DFT results

| Compound | Space group | Functional | Lattice constant a [Å] | Lattice constant b [Å] | Lattice constant c [Å] | Density [g/cm³] | Mean distance to the nearest neighbour [Å] | Shortest distance between two atoms [Å] |
|---|---|---|---|---|---|---|---|---|
| Cu2O3 | Fdd2 | r²SCAN | 9.577 | 11.88 | 3.447 | 5.934 | 1.813 | 1.791 |